Relaxed structures from a DFT study of interstitial Pd in GaAl7N8 (Cm)

They can include metastable forms and reference structures, such as a clean host or a free molecule. Learned potentials proposed many of the starting structures, and made any amorphous part.

A periodic cell (Al28Ga4N32Pd), relaxed in r2SCAN with forces of up to 0.19 eV/Å left:
65
Lattice="-5.0094 -6.2314 -5.3961 5.0094 -6.2314 5.3961 -5.0098 -6.2314 5.3975" pbc="T T T"
Al -5.027 -7.816 -2.733
Al -7.509 -9.392 -1.824
N -4.364 -9.293 -1.811
Al -2.501 -9.313 -1.766
N -4.46 -6.269 -1.848
Al -2.505 -6.239 -1.817
Al -2.475 -3.142 -1.828
N -1.715 -3.069 -0.062
N -6.971 -9.379 -0.016
Ga -5.028 -9.356 -0.004
N -1.899 -9.35 0.013
N -1.785 -6.295 -0.049
Pd -3.439 -4.654 0.072
N -4.393 -10.95 0.875
Al -7.519 -10.93 0.877
Al -2.503 -10.921 0.874
N 0.613 -10.895 0.894
N 0.616 -7.875 0.908
N -4.404 -7.759 0.882
Al -2.498 -7.766 0.876
N 0.491 -4.66 0.921
N 0.627 -1.561 0.914
Al -1.471 -4.683 1.005
Al -5.018 -10.921 2.641
Al -5.009 -14.061 2.66
N -1.909 -14.083 2.657
N -6.901 -14.035 2.682
N -6.906 -10.929 2.655
N -1.897 -10.921 2.667
Al -0.003 -10.921 2.667
Al -5.003 -7.775 2.655
N -1.908 -7.777 2.665
Al -0.02 -7.794 2.658
N -1.703 -4.688 2.82
Al 0.232 -4.688 2.837
N -4.373 -12.484 3.448
Al -2.501 -12.505 3.5
N -4.402 -9.357 3.487
Al -2.526 -9.349 3.5
N 0.592 -9.336 3.489
N -4.383 -6.228 3.541
N -4.423 -15.615 3.577
N 0.613 -6.315 3.621
Al 2.485 -6.305 3.624
Al -2.473 -6.225 3.578
Ga -4.821 -12.567 5.288
N -2.073 -12.58 5.31
Al -0.165 -12.556 5.35
Al -4.805 -9.282 5.301
N -2.131 -9.292 5.319
Ga -0.162 -9.257 5.33
Al -5.012 -15.609 5.387
Al -0.005 -6.251 5.393
N 3.055 -6.267 5.404
N -1.902 -6.244 5.387
Al -2.529 -14.088 6.295
Al -2.232 -10.935 6.295
Al 2.514 -7.857 6.267
Al -2.522 -7.757 6.3
N 0.605 -7.779 6.287
N -0.277 -10.972 6.364
N -1.888 -14.033 8.071
N -2.083 -10.928 8.212
Al -0.134 -10.927 8.16
Ga -0.013 -12.471 10.779

A periodic cell (Al28Ga4N32Pd), relaxed in r2SCAN with forces of up to 0.31 eV/Å left:
65
Lattice="-5.0094 -6.2314 -5.3961 5.0094 -6.2314 5.3961 -5.0098 -6.2314 5.3975" pbc="T T T"
Al -5 -7.813 -2.694
N -4.386 -9.363 -1.809
Al -2.5 -9.363 -1.766
N -4.414 -6.247 -1.799
Al -2.516 -6.223 -1.788
N -6.902 -12.435 -0.013
Al -5.031 -12.428 -0.018
N -6.97 -9.363 0.003
Ga -5.023 -9.361 0.01
N -1.904 -9.363 0.028
Al 0 -9.363 0.012
Al -5.031 -6.297 -0.017
N -1.975 -6.233 0.008
Ga -0.01 -6.198 0.011
Ga -0.008 -0.065 0.011
Al -7.525 -10.914 0.893
N -4.399 -10.944 0.914
Al -2.514 -10.927 0.888
N 0.61 -10.905 0.891
N -4.399 -7.78 0.915
Al -2.514 -7.799 0.888
N 0.61 -7.821 0.89
Al -2.676 -4.75 0.92
Pd -0.906 -3.13 0.86
N 0.799 -4.725 0.96
N 0.8 -1.539 0.961
Al -0.01 -10.971 2.648
Al -0.01 -7.754 2.647
N -1.95 -14.018 2.729
N -1.879 -10.982 2.654
N -6.914 -10.906 2.693
Al -4.998 -10.901 2.697
Al -4.999 -7.824 2.697
N -1.879 -7.744 2.654
N -1.95 -4.708 2.73
Al 0.01 -4.682 2.701
N -6.895 -14.028 2.784
Al -5.024 -14.016 2.774
Al -2.301 -9.364 3.432
N 0.451 -9.362 3.436
N -4.226 -9.362 3.452
Al 2.388 -9.363 3.517
N -4.423 -15.594 3.61
Al -2.526 -15.594 3.605
Al -2.514 -12.471 3.61
N -4.401 -12.444 3.579
N -4.4 -6.282 3.579
Al -2.513 -6.255 3.611
Al 2.494 -6.271 3.609
N 0.596 -6.248 3.597
Al -4.001 -9.363 5.264
N 2.291 -9.363 5.323
N -1.893 -12.522 5.383
N -2.053 -9.363 5.368
Ga 0.182 -9.364 5.373
N 3.035 -6.261 5.404
Al -2.516 -14.043 6.288
Al 2.332 -7.744 6.316
Al -2.316 -11.007 6.371
N 0.43 -11.027 6.37
Al -2.316 -7.72 6.371
N 0.43 -7.699 6.369
N -1.905 -14.05 8.089
N -1.886 -10.93 8.18
Al -0.015 -10.941 8.17

A periodic cell (Al28Ga4N32Pd, charge +1, atomic moments summing to 0.9 μB), relaxed in r2SCAN with forces of up to 0.38 eV/Å left:
65
Lattice="-5.0094 -6.2314 -5.3961 5.0094 -6.2314 5.3961 -5.0098 -6.2314 5.3975" pbc="T T T"
Al -4.993 -7.803 -2.666
N -4.386 -9.362 -1.806
Al -2.502 -9.362 -1.762
N -4.413 -6.243 -1.797
Al -2.516 -6.219 -1.787
N -6.923 -12.438 -0.014
Al -5.044 -12.429 -0.015
N -6.972 -9.363 -0.003
Ga -5.024 -9.36 0.015
N -1.903 -9.363 0.026
Al 0 -9.363 0.013
Al -5.046 -6.297 -0.021
N -1.978 -6.225 0.009
Ga -0.017 -6.214 0.005
Ga -0.018 -0.047 0.001
Al -7.525 -10.908 0.899
N -4.402 -10.949 0.909
Al -2.515 -10.926 0.884
N 0.612 -10.908 0.896
N -4.402 -7.772 0.908
Al -2.515 -7.801 0.882
N 0.612 -7.818 0.896
Al -2.722 -4.781 0.933
Pd -0.815 -3.165 0.88
N 0.748 -1.575 0.945
N 0.769 -4.696 0.959
N -1.872 -10.985 2.649
N -1.871 -7.739 2.647
N -1.938 -14.026 2.707
Al -0.004 -10.966 2.653
N -6.914 -10.902 2.702
Al -5 -10.905 2.688
Al -4.999 -7.818 2.687
Al -0.003 -7.76 2.654
N -1.935 -4.694 2.695
Al 0.028 -4.696 2.74
N -6.911 -14.026 2.776
Al -5.036 -14.019 2.777
N -4.224 -9.361 3.432
Al -2.29 -9.362 3.401
N 0.476 -9.363 3.462
Al 2.405 -9.361 3.539
N -4.425 -15.593 3.609
Al -2.53 -15.591 3.603
Al -2.513 -12.471 3.603
N -4.401 -12.446 3.577
N -4.398 -6.275 3.572
Al -2.511 -6.253 3.599
N 0.597 -6.256 3.606
Al 2.495 -6.275 3.612
Al -3.953 -9.368 5.214
N -1.912 -12.518 5.384
N -2.051 -9.361 5.356
Ga 0.155 -9.355 5.376
N 2.376 -9.357 5.378
N 3.034 -6.27 5.407
Al -2.515 -14.048 6.295
Al 2.305 -7.717 6.338
Al -2.313 -10.998 6.371
N 0.409 -11.013 6.36
Al -2.325 -7.727 6.367
N 0.419 -7.706 6.366
N -1.904 -14.053 8.098
N -1.898 -10.931 8.177
Al -0.026 -10.934 8.173

A periodic cell (Al56Ga8N64Pd, charge +2, atomic moments summing to 1.7 μB), relaxed in r2SCAN:
129
Lattice="-10.0192 -6.2314 0.0014 10.0192 -6.2314 -0.0014 -0.0004 -6.2314 10.7936" pbc="T T T"
N -1.927 -9.347 0.006
Al -0.01 -9.347 0.006
N 3.033 -9.347 0.001
N -1.982 -6.24 0.006
N 8.038 -6.223 0.004
Al -2.525 -10.889 0.909
N 0.597 -10.874 0.933
Al 2.497 -10.892 0.914
N -4.446 -7.765 0.925
Al -2.524 -7.805 0.91
N 0.597 -7.82 0.932
Al 2.497 -7.802 0.913
N 5.509 -7.723 0.948
Al 7.346 -7.713 0.882
Al -2.673 -4.751 0.883
N -4.511 -4.74 0.949
N 5.573 -4.698 0.923
Al -7.402 -7.697 0.976
Al 2.618 -4.766 0.975
N 0.701 -4.703 0.958
N 0.7 -1.529 0.957
Pd -0.795 -3.116 1.403
Al -4.986 -10.91 2.734
N -1.913 -10.901 2.7
Al -0.009 -10.88 2.709
N 3.085 -10.902 2.715
Al 4.969 -10.908 2.727
N -6.889 -7.774 2.748
Al -4.987 -7.785 2.734
N -1.913 -7.794 2.7
Al -0.009 -7.815 2.709
N 3.085 -7.793 2.715
Al 4.969 -7.787 2.727
N 8.124 -7.787 2.692
N -1.895 -4.676 2.693
N 3.131 -4.689 2.747
Al 0.09 -13.911 2.821
Al 0.09 -4.784 2.821
Al -2.498 -12.44 3.614
Al 2.519 -12.434 3.632
Al -7.461 -9.347 3.631
N -4.415 -9.347 3.613
Al -2.512 -9.347 3.609
N 0.609 -9.347 3.576
Al 2.498 -9.347 3.614
N 5.587 -9.347 3.6
Al 7.465 -9.347 3.637
Al -2.498 -6.255 3.614
Al 2.519 -6.26 3.632
N -4.382 -6.22 3.572
N 5.637 -6.243 3.57
N 0.646 -3.116 3.576
N 0.618 -12.396 3.654
N 0.618 -6.298 3.654
Ga -0.007 -15.578 5.434
Ga -5.004 -12.46 5.414
N -1.898 -12.461 5.401
N 3.065 -12.468 5.41
Ga 5.015 -12.465 5.413
Al 0.001 -12.443 5.441
N -6.909 -9.347 5.42
Al -5 -9.347 5.419
N -1.956 -9.347 5.403
Ga -0.004 -9.347 5.414
N 3.105 -9.347 5.408
Al 5.009 -9.347 5.409
N 8.068 -9.347 5.4
Al 0.002 -6.251 5.44
N -1.898 -6.233 5.401
N 3.066 -6.225 5.411
Al -2.496 -14.014 6.308
N 0.61 -13.984 6.329
Al 2.506 -14.024 6.315
Al -7.513 -10.901 6.317
N -4.392 -10.874 6.331
Al -2.503 -10.904 6.31
N 0.623 -10.931 6.336
Al 2.512 -10.911 6.293
N 5.638 -10.87 6.314
Al 7.523 -10.911 6.307
N -4.393 -7.819 6.33
Al -2.503 -7.789 6.31
N 0.623 -7.763 6.336
Al 2.512 -7.782 6.293
N 5.638 -7.823 6.313
N 0.61 -4.71 6.328
Al -0.005 -17.136 8.108
Al -4.976 -13.998 8.084
N -1.908 -14.016 8.105
Al -0.006 -14.021 8.109
N 3.095 -14.025 8.104
Al 4.99 -14.022 8.096
N -6.924 -10.901 8.105
Al -5.029 -10.903 8.098
N -1.89 -10.901 8.103
Al 0.002 -10.907 8.1
N 3.153 -10.939 8.072
Al 5.043 -10.928 8.083
N 8.111 -10.91 8.103
N -1.89 -7.793 8.103
Al 0.001 -7.787 8.1
N 3.154 -7.755 8.072
Al 2.625 -9.347 8.823
N -4.43 -9.347 8.941
N 0.707 -9.347 8.899
Al -2.498 -15.579 8.995
N 0.578 -15.579 9.004
Al 2.485 -15.578 8.996
Al -7.511 -12.455 8.987
N -4.415 -12.452 9
Al -2.515 -12.455 8.986
N 0.613 -12.456 8.968
Al 2.508 -12.47 8.985
N 5.605 -12.473 8.999
Al 7.504 -12.471 8.984
Al -2.534 -9.347 8.956
N 5.601 -9.347 8.959
N 0.613 -6.238 8.968
Al 0.934 -9.348 10.679
Ga 4.995 -15.578 10.788
Al -5.039 -12.467 10.777
Ga -0.03 -12.483 10.787
N 3.092 -12.479 10.785
Al 4.98 -12.459 10.776
N -6.927 -12.446 10.786
Ga 9.989 -12.443 10.786
N -2.338 -9.347 10.792
N 2.905 -9.347 10.777
Ga 5.004 -9.347 10.783

A periodic cell (Al56Ga8N64Pd, charge +4), relaxed in r2SCAN with forces of up to 0.10 eV/Å left:
129
Lattice="-10.0192 -6.2314 0.0014 10.0192 -6.2314 -0.0014 -0.0004 -6.2314 10.7936" pbc="T T T"
N -2.141 -3.116 0.092
Al -2.541 -10.882 0.897
N 0.587 -10.885 0.923
Al 2.484 -10.894 0.907
N -4.465 -7.764 0.916
Al -2.541 -7.813 0.897
N 0.587 -7.809 0.922
Al 2.484 -7.801 0.907
N 5.524 -7.734 0.925
Al 7.35 -7.696 0.86
Al -2.669 -4.767 0.861
N -4.496 -4.728 0.926
N 5.555 -4.698 0.915
Al -7.393 -7.719 0.964
Al 2.627 -4.744 0.963
N 0.606 -4.642 0.952
N 0.606 -1.589 0.951
Pd -0.724 -3.116 1.602
N 8.175 -7.843 2.639
N -1.844 -4.62 2.641
Al -4.99 -10.914 2.724
N -1.916 -10.904 2.686
Al -0.014 -10.858 2.699
N 3.093 -10.896 2.697
Al 4.968 -10.901 2.707
N -6.914 -7.767 2.739
Al -4.991 -7.781 2.723
N -1.916 -7.791 2.686
Al -0.013 -7.837 2.698
N 3.093 -7.799 2.697
Al 4.968 -7.793 2.707
N 3.106 -4.696 2.738
Al 0.144 -13.823 2.845
Al 0.144 -4.872 2.844
N 0.597 -3.116 3.488
Al -2.495 -12.417 3.616
Al 2.542 -12.41 3.635
Al -7.445 -9.347 3.609
N -4.428 -9.347 3.602
Al -2.521 -9.347 3.604
N 0.612 -9.347 3.566
Al 2.501 -9.347 3.605
N 5.587 -9.347 3.587
Al -2.495 -6.278 3.615
Al 2.542 -6.285 3.634
N 5.651 -6.255 3.551
N -4.369 -6.208 3.553
N 0.64 -12.344 3.669
Al 7.435 -9.347 3.66
N 0.64 -6.351 3.668
Ga -0.028 -15.579 5.441
Ga -4.996 -12.462 5.413
N -1.892 -12.468 5.386
N 3.079 -12.469 5.405
Al 0.006 -12.431 5.448
N -6.927 -9.347 5.397
Al -5.003 -9.347 5.411
N -1.952 -9.347 5.392
Ga 0.001 -9.347 5.405
N 3.105 -9.347 5.396
Al 5.001 -9.347 5.404
N 8.066 -9.347 5.39
Al 0.007 -6.264 5.447
Ga -4.996 -6.231 5.413
N -1.892 -6.227 5.386
N 3.079 -6.225 5.404
Al -2.503 -14.013 6.305
N 0.614 -13.988 6.305
Al 2.517 -14.022 6.308
Al -7.502 -10.903 6.31
N -4.39 -10.87 6.324
Al -2.501 -10.899 6.305
N 0.629 -10.927 6.329
Al 2.518 -10.911 6.284
N 5.639 -10.868 6.304
Al 7.517 -10.912 6.303
N -4.39 -7.824 6.324
Al -2.501 -7.796 6.305
N 0.629 -7.767 6.33
Al 2.518 -7.784 6.284
N 5.639 -7.826 6.303
N 0.614 -4.707 6.305
Al -4.982 -13.998 8.073
N -1.907 -14.017 8.091
Al -0.008 -14.025 8.095
N 3.109 -14.034 8.1
N -6.91 -10.892 8.101
Al -5.01 -10.898 8.1
N -1.883 -10.907 8.103
Al 0.006 -10.914 8.082
N 3.15 -10.941 8.064
Al 5.037 -10.927 8.072
N 8.112 -10.909 8.09
Al 10.011 -10.901 8.093
Al -5.01 -7.796 8.1
N -1.883 -7.788 8.103
Al 0.006 -7.78 8.082
N 3.15 -7.753 8.064
Al 2.622 -9.347 8.799
N 0.694 -9.347 8.874
N 5.598 -9.347 8.946
Al -2.501 -15.579 8.982
N 0.572 -15.579 8.991
Al 2.475 -15.579 8.985
Al -7.506 -12.452 8.972
N -4.421 -12.455 8.995
Al -2.526 -12.465 8.968
N 0.616 -12.458 8.959
Al 2.513 -12.474 8.971
N 5.598 -12.47 8.993
Al 7.494 -12.461 8.967
N -4.365 -9.347 8.98
Al -2.466 -9.347 8.968
N 0.616 -6.236 8.959
Al 0.914 -9.347 10.632
N -1.935 -15.579 10.79
Al -0.019 -15.578 10.784
N 3.016 -15.579 10.787
Ga 4.956 -15.578 10.784
N -6.954 -12.457 10.787
Al -5.049 -12.468 10.766
N -1.995 -12.48 10.785
Ga -0.061 -12.504 10.755
N 3.065 -12.468 10.786
Al 4.97 -12.457 10.765
N 8.024 -12.447 10.784
Ga 9.958 -12.422 10.754
N 2.871 -9.347 10.767
Ga 5.01 -9.347 10.764

A periodic cell (Al56Ga8N64Pd), relaxed in r2SCAN with forces of up to 0.14 eV/Å left:
129
Lattice="-10.0192 -6.2314 0.0014 10.0192 -6.2314 -0.0014 -0.0004 -6.2314 10.7936" pbc="T T T"
N -1.901 -9.345 0.015
Al 0.005 -9.346 0.005
Ga 5.006 -9.348 0.008
Ga -10.014 -6.234 0.005
N -6.901 -6.231 0.003
Al -5.003 -6.224 0.013
N -1.958 -6.227 0.006
Al 5.013 -6.229 0.003
N 8.071 -6.231 0.011
N -1.894 -3.116 0.012
Al 0.018 -3.115 0.004
Al -2.513 -10.9 0.906
N 0.613 -10.877 0.912
Al 2.506 -10.913 0.89
Al -7.49 -7.785 0.903
N -4.402 -7.753 0.928
Al -2.512 -7.789 0.907
N 0.598 -7.811 0.904
Al 2.488 -7.774 0.87
N 5.639 -7.751 0.911
Al 7.53 -7.787 0.902
N -4.393 -4.702 0.938
Al -2.501 -4.672 0.906
Al 2.527 -4.673 0.898
N 5.617 -4.7 0.918
N 0.636 -4.638 0.917
N 0.639 -1.592 0.917
N 3.07 -7.768 2.638
Al -4.998 -10.888 2.703
N -1.926 -10.91 2.688
Al -0.045 -10.921 2.671
N 3.101 -10.912 2.674
Al 5.01 -10.878 2.724
Al -9.968 -7.768 2.691
N -6.904 -7.782 2.707
Al -4.997 -7.778 2.713
N -1.93 -7.774 2.692
Al -0.042 -7.771 2.67
Al 5.022 -7.764 2.671
N 8.186 -7.758 2.68
N -1.845 -4.693 2.683
Al 0.042 -4.688 2.687
N 3.115 -4.666 2.699
Al 2.341 -9.388 3.506
N 0.482 -9.347 3.467
N 5.799 -9.342 3.519
Al 7.656 -9.337 3.486
N 5.646 -6.213 3.548
Al -2.488 -12.457 3.587
N 0.613 -12.448 3.594
Al 2.515 -12.447 3.596
Al -7.487 -9.343 3.601
N -4.406 -9.336 3.603
Al -2.483 -9.344 3.606
N -4.39 -6.209 3.576
Al -2.494 -6.226 3.592
N 0.601 -6.238 3.589
Al 2.501 -6.233 3.583
N 0.612 -3.114 3.57
Pd 4.14 -8.678 4.804
Al 0.009 -12.462 5.383
N 3.064 -12.454 5.407
Ga 5.023 -12.459 5.417
N -1.873 -12.443 5.37
Al -4.992 -9.353 5.401
N -1.917 -9.357 5.396
Ga 0.134 -9.352 5.409
N 2.354 -9.378 5.435
N 7.978 -9.37 5.425
Ga -10.002 -9.349 5.407
N -6.913 -9.339 5.403
N -1.868 -6.275 5.37
Ga 5.016 -6.257 5.398
Al 0.013 -6.234 5.38
N 3.022 -6.205 5.408
Al 6.013 -9.445 5.518
N 0.6 -13.998 6.319
Al 2.517 -14.019 6.302
Al -7.514 -10.884 6.309
N -4.384 -10.883 6.317
Al -2.474 -10.892 6.299
Al 2.416 -10.94 6.336
N -4.379 -7.835 6.323
Al -2.469 -7.823 6.301
N 0.587 -4.695 6.327
Al -2.352 -13.905 6.383
Al 7.695 -11.066 6.406
N 0.522 -11.016 6.381
N 5.82 -11.01 6.42
Al 2.379 -7.76 6.353
N 5.814 -7.762 6.406
N 0.504 -7.682 6.384
Al -4.992 -14.029 8.099
Al 0.055 -14.012 8.131
N 3.117 -14.019 8.093
Al -9.96 -10.914 8.142
N -6.907 -10.903 8.097
Al -4.999 -10.913 8.095
N -1.924 -10.912 8.119
Al -0.03 -10.917 8.127
N 3.138 -10.899 8.086
Al 5.035 -10.911 8.109
Al -4.994 -7.792 8.099
N -1.926 -7.788 8.125
Al -0.035 -7.78 8.135
N 3.125 -7.792 8.094
N -1.83 -14.009 8.156
N 8.195 -10.925 8.173
Al -2.462 -15.579 9.012
N 0.625 -15.576 9.007
Al 2.523 -15.576 8.991
Al -7.477 -12.471 9.001
N -4.42 -12.467 9.01
Al -2.521 -12.46 9.013
N 0.65 -12.452 8.974
Al 2.542 -12.45 8.991
N 5.605 -12.468 9.012
Al 7.501 -12.474 9.022
N -4.397 -9.354 8.965
Al -2.507 -9.352 9.01
N 5.661 -9.351 8.956
N 0.59 -9.349 8.995
Al 2.499 -9.348 8.974
N 0.651 -6.244 8.98
Ga -5.009 -15.573 10.788
N 3.054 -15.577 10.788
Ga -0.004 -12.454 10.79
N 3.115 -12.455 10.784
N 3.061 -9.344 10.778

A periodic cell (Al56Ga8N64Pd, charge -2), relaxed in r2SCAN:
129
Lattice="-10.0192 -6.2314 0.0014 10.0192 -6.2314 -0.0014 -0.0004 -6.2314 10.7936" pbc="T T T"
Ga -5.001 -9.343 0.01
N -1.896 -9.343 0.016
Al 0.019 -9.347 0.006
N 3.039 -9.347 0.005
Ga 4.989 -9.346 0.011
Al -5.02 -6.232 0.008
N -1.958 -6.228 0.016
N 3.106 -6.219 0.001
Al 5.007 -6.223 0.006
N 8.044 -6.223 0.019
N -1.902 -3.113 0.011
Al 0.013 -3.094 0.022
N 3.081 -3.109 0.021
Al -2.498 -10.899 0.916
N 0.607 -10.908 0.877
Al 2.492 -10.916 0.907
Al -7.511 -7.778 0.911
Al -2.502 -7.788 0.911
N 0.612 -7.773 0.854
Al 2.498 -7.775 0.905
N 5.633 -7.755 0.913
Al 7.52 -7.789 0.904
N -4.391 -7.747 0.927
N -4.386 -4.705 0.919
Al -2.499 -4.665 0.908
Al 2.509 -4.665 0.909
N 5.632 -4.704 0.924
N 0.617 -4.616 0.919
N 0.617 -1.579 0.941
Al -0.003 -7.758 2.621
Al 0.013 -14.002 2.701
Al -5.006 -10.899 2.698
N -1.891 -10.907 2.695
Al 0.006 -10.92 2.659
N 3.172 -10.944 2.678
N -6.902 -7.773 2.703
Al -5.006 -7.78 2.704
N -1.903 -7.79 2.692
N 3.172 -7.754 2.668
Al 5.042 -7.772 2.692
N 8.13 -7.789 2.7
Al -4.972 -4.688 2.701
N -1.896 -4.658 2.702
N 3.126 -4.662 2.69
Al 0.007 -4.612 2.678
N 0.768 -9.378 3.133
Al 2.598 -9.359 3.526
N 5.671 -6.22 3.546
N 0.612 -6.12 3.531
Al -2.468 -12.455 3.6
N 0.595 -12.459 3.595
Al 2.504 -12.453 3.597
Al -2.514 -9.358 3.581
Al -7.477 -9.338 3.604
N -4.434 -9.341 3.571
N 5.623 -9.342 3.587
Al 7.516 -9.34 3.591
N -4.353 -6.235 3.568
Al -2.458 -6.236 3.611
Al 2.511 -6.222 3.582
N 0.638 -3.077 3.551
Pd 0.8 -8.308 4.83
Ga -0.002 -15.526 5.38
N -1.912 -12.483 5.409
Al 0.009 -12.478 5.4
N 3.074 -12.459 5.388
Ga 5.016 -12.457 5.401
Al -4.959 -9.35 5.403
N -2.241 -9.441 5.389
N 3.191 -9.362 5.401
Al 5.059 -9.357 5.402
N -6.889 -9.337 5.402
N 8.059 -9.348 5.39
N -1.895 -6.231 5.418
N 3.137 -6.183 5.351
Ga 5.034 -6.236 5.374
Al 0.019 -6.108 5.411
Ga -0.449 -9.505 6.23
Al -2.489 -14.032 6.314
N 0.621 -13.989 6.321
Al 2.518 -14.017 6.3
Al -2.613 -10.984 6.344
Al -7.513 -10.905 6.297
Al 2.505 -10.888 6.295
N 5.655 -10.877 6.333
Al 7.537 -10.913 6.317
N -4.414 -7.804 6.338
Al -2.506 -7.808 6.335
N 5.645 -7.823 6.331
N 0.612 -4.578 6.312
N 0.669 -11.123 6.398
N -4.465 -10.907 6.363
Al 2.637 -7.716 6.35
N 0.89 -7.228 6.591
Al -0.046 -7.874 8.045
Al -4.965 -14.033 8.125
N -1.891 -14.021 8.108
Al 0.017 -14.007 8.1
N 3.102 -14.021 8.106
Al 5.008 -14.015 8.11
N -6.942 -10.917 8.112
Al -5.049 -10.924 8.129
N -1.952 -10.946 8.139
Al -0.001 -10.875 8.147
N 3.129 -10.891 8.101
Al 5.016 -10.895 8.102
N 8.133 -10.907 8.108
N 3.194 -7.807 8.15
Al 0.024 -4.701 8.099
N -1.995 -7.749 8.167
Al -2.458 -15.585 9.005
N 0.584 -15.576 8.995
Al 2.48 -15.582 8.992
Al -7.55 -12.496 8.983
N -4.415 -12.471 9.018
Al -2.522 -12.482 9.02
N 0.623 -12.455 8.973
Al 2.515 -12.446 8.989
N 5.579 -12.445 9.009
Al 7.484 -12.439 9.018
N -4.419 -9.358 8.97
N 5.671 -9.357 8.973
Al -2.516 -9.348 9.002
Al 2.521 -9.342 9.012
N 0.586 -6.255 8.997
N 0.654 -9.351 9.093
N -6.917 -12.463 10.792
Ga -0.003 -12.429 10.78
Ga -0.02 -6.244 10.78

A periodic cell (Al56Ga8N64Pd, charge -1, atomic moments summing to 0.6 μB), relaxed in r2SCAN with forces of up to 0.31 eV/Å left:
129
Lattice="-10.0192 -6.2314 0.0014 10.0192 -6.2314 -0.0014 -0.0004 -6.2314 10.7936" pbc="T T T"
Ga -5.005 -9.349 0.004
N -1.895 -9.348 0.009
N 3.045 -9.35 0.003
Ga 4.996 -9.349 0.006
N -6.911 -6.235 0.002
Al -5.014 -6.234 0.006
N -1.961 -6.229 0.007
N 3.116 -6.224 -0.001
Al 5.017 -6.229 0.005
N 8.048 -6.234 0.007
N -1.9 -3.115 0.003
Al 0.009 -3.103 0.02
N 3.07 -3.114 0.014
N 0.617 -7.775 0.831
Al -2.496 -10.902 0.91
N 0.611 -10.915 0.868
Al 2.497 -10.917 0.906
Al -7.505 -7.782 0.913
N -4.397 -7.756 0.924
Al -2.511 -7.794 0.899
Al 2.504 -7.779 0.901
N 5.635 -7.76 0.913
Al 7.52 -7.794 0.904
N -4.385 -4.708 0.915
Al -2.5 -4.667 0.904
Al 2.515 -4.674 0.908
N 5.633 -4.706 0.924
N 0.622 -4.622 0.914
N 0.621 -1.589 0.935
Al 0.006 -10.93 2.647
Al -0.016 -7.762 2.572
Al 0.009 -14.007 2.699
N 3.174 -10.953 2.675
Al -4.997 -10.902 2.7
N -1.892 -10.907 2.7
N -6.899 -7.783 2.704
Al -5.001 -7.785 2.705
N -1.907 -7.792 2.683
N 3.17 -7.754 2.669
Al 5.042 -7.776 2.692
N 8.128 -7.79 2.699
Al -4.971 -4.689 2.696
N -1.897 -4.662 2.696
N 3.13 -4.659 2.694
Al 0.004 -4.622 2.676
N 0.777 -9.379 3.09
Al 2.604 -9.369 3.512
N 0.611 -6.139 3.533
Al -2.473 -12.46 3.6
N 0.597 -12.461 3.598
Al 2.506 -12.46 3.592
Al -2.503 -9.355 3.59
Al -7.487 -9.34 3.601
N -4.419 -9.345 3.588
N 5.618 -9.347 3.589
Al 7.513 -9.343 3.589
N -4.359 -6.237 3.566
Al -2.467 -6.234 3.599
Al 2.516 -6.218 3.577
N 5.662 -6.224 3.555
N 0.633 -3.086 3.55
Pd 0.779 -8.273 4.756
Ga -0.003 -15.541 5.38
N -1.913 -12.475 5.41
Al 0.001 -12.495 5.396
N 3.063 -12.461 5.389
Ga 5.007 -12.454 5.393
N -2.185 -9.415 5.427
N 3.167 -9.362 5.4
Al 5.045 -9.353 5.399
N -6.9 -9.336 5.399
Al -4.988 -9.348 5.401
N 8.06 -9.346 5.388
N -1.911 -6.225 5.409
N 3.101 -6.196 5.37
Ga 5.015 -6.242 5.379
Al -0.009 -6.107 5.413
Ga -0.388 -9.562 6.119
Al -2.496 -14.03 6.311
N 0.618 -13.996 6.322
Al 2.511 -14.019 6.3
Al -2.617 -10.982 6.345
Al -7.509 -10.894 6.297
Al 2.515 -10.896 6.298
N 5.64 -10.876 6.328
Al 7.522 -10.903 6.311
N -4.423 -7.807 6.333
Al -2.536 -7.779 6.325
N 5.637 -7.823 6.327
Al 2.603 -7.737 6.348
N 0.618 -4.607 6.317
N 0.66 -11.127 6.422
N -4.467 -10.898 6.35
N 0.786 -7.348 6.567
Al -4.978 -14.032 8.117
N -1.894 -14.023 8.105
Al 0.012 -14.022 8.1
N 3.103 -14.026 8.101
Al 5.001 -14.019 8.109
N -6.936 -10.912 8.107
Al -5.044 -10.919 8.125
N -1.932 -10.936 8.125
N 3.122 -10.897 8.104
Al 5.014 -10.901 8.1
N 8.13 -10.915 8.1
N -1.947 -7.775 8.13
Al -0.025 -7.811 8.129
N 3.168 -7.803 8.142
Al 0.018 -4.691 8.099
Al -0.002 -10.925 8.171
Al -2.468 -15.589 9
N 0.589 -15.584 8.991
Al 2.486 -15.582 8.994
Al -7.524 -12.481 8.998
N -4.417 -12.47 9.009
Al -2.524 -12.482 9.011
N 0.631 -12.477 8.976
Al 2.523 -12.459 8.994
N 5.591 -12.457 9
Al 7.493 -12.454 9.004
N -4.407 -9.356 8.962
Al -2.511 -9.353 9.001
N 5.659 -9.358 8.966
Al 2.515 -9.348 9.008
N 0.607 -6.237 8.999
N 0.624 -9.357 9.055
Al 0.018 -15.585 10.792
Ga -0.008 -12.431 10.777
Ga -0.019 -6.248 10.79
